RPBE//rev-vdW-DF2 gives the reaction Rh(cod)* + O* → Rh(cyclo[CH2CH2CHCHCH2CHCHCH])* + OH* on Rh(100) (cod: 1,5-cyclooctadiene) (remark: this method puts whole depositions too far uphill) a Δ_rE for separately adsorbed species of 0.50 eV.
r2SCAN+rVV10 predicts that the reaction WF5* → WF4* + F* (further dissociation; following WF6 → WF5* + F*; the grafted W is bonded to one Ge of the surface) on bare Ge(100), with buckled dimers (p(2×2)) (1.28 nm² cell) (remark: not checked against measurements) has a reaction energy ΔE of 0.23 eV and an E_rxn to the product, at the best site located of 0.12 eV.